Within r²SCAN+SOC, the Ta-Pt compound Ta₅Pt [C2/m] is found to have a density of states within about 0.2 eV of the Fermi level of 0.599 states/eV per atom.

GeSiC [P3m1] (at 1.5 GPa) was studied in GFN1-xTB (tight binding), where its density of states within about 0.2 eV of the Fermi level equals 0.185 states/eV per atom.

Within DFT-PBEsol, the iron silicide Fe₅Si [Cmmm] (remark: doubtful: it relaxed to a cell whose proportions differ from the given one's by over 8%) is found to have a density of states within about 0.2 eV of the Fermi level of 0.807 states/eV per atom, a spin polarisation near the Fermi level of 20.21 %, a shear modulus (Hill average) of 114.9 GPa, a Young's modulus (Hill average) of 297.1 GPa, a largest spin moment on one atom of 2.257 μB and a Poisson's ratio (Hill average) of 0.293.

Within WC, the Au-Ag-Zn compound Au₂AgZn [P4/mmm] is found to have a density of states within about 0.2 eV of the Fermi level of 0.280 states/eV per atom and a mean Fermi velocity of 10.71 10⁵ m/s.